Computed values

Cs₂MoOBr₅(100) surface (I4mm), t_film = 11.2 Å by HISS -> computed band gap 3.3 eV
Sc₃SbSe₂(010) surface (C2/c), t_film = 11.7 Å by DFT (r2SCAN) -> computed band gap 0.0 eV
MgNbCo2 (Fm-3m), (110) surface, 8.4 Å film by hybrid DFT (HSE06) -> computed band gap 0.0 eV
Ti₅PdSb₂(100) surface (I4/mcm), t_film = 10.4 Å by hybrid DFT (HSE06) -> computed band gap 0.0 eV